Simulation summary

[DFT-r2SCAN] Sc-Co-Au compound ScCo4Au (F-43m, cubic), point defect Zn_{Au}, 1/4 substitution: cell length a = 6.819 Å, average of the 16 shortest interatomic distances from the doping site = 2.845 Å, ΔV_atom/V_atom = -0.766 %
[r2SCAN+SOC] TaNb2Ge2 (P4/mbm), (100) surface, 6.8 Å film: WF = 4.29 eV
[DFT (LDA)] TiMo4S8Se2, two-dimensional crystal (remark: doubtful): valence band maximum below the vacuum level = 5.96 eV
[SCAN+rVV10] MgBe2Hg9S6Te6 (Cm, monoclinic) (remark: doubtful: it includes the strain energy of another functional's geometry): enthalpy of mixing ΔH_mix from the R3m end members BeHg3S2Te2 and MgHg3S2Te2 = -6.040 meV per atom
[DFT (LDA)] Ti3Sn12S15PSe14 (P31m, trigonal): calculated gap between the highest occupied and lowest unoccupied levels = 0.000 eV
[PET-OMAD-S (machine-learned potential)] Ba-Pt-Sn compound Ba3Pt4Sn4 (I-43m, cubic): bulk modulus B = 69 GPa
[DFT-r2SCAN] Ti-Co compound Ti5Co (P63/mmc, hexagonal): cell length a = 5.502 Å, c lattice constant = 7.284 Å, density ρ = 5.188 g/cm^3, mean nearest-neighbour distance = 2.490 Å, minimum nearest-neighbour distance = 2.429 Å
[DFT-PBEsol] Ta-Nb-Co compound Ta5Nb3Co8 (Cm, monoclinic): volume = 13.9 Å^3/atom
[DFT (LDA)] scandium aluminum nitride (ScAl2N3) (Cm, monoclinic) (remark: doubtful: it includes the strain energy of another functional's geometry): ΔH_f = -1.79 eV atom⁻¹
[DFT-PBEsol] CrAsTe (P213), (001) surface, 6.3 Å film: calculated energy gap = 0.00 eV
[HISS] In4P3Sb (P1, triclinic): calculated widest band gap in the vicinity of the Fermi level = 0.892 eV, calculated gap between the highest occupied and lowest unoccupied levels = 0.892 eV
[DFT-r2SCAN] MgFe2Pd9 (P4/mmm), Ru substituting for Fe, 1 in 8 (remark: doubtful): total magnetization of the cell = 35 μB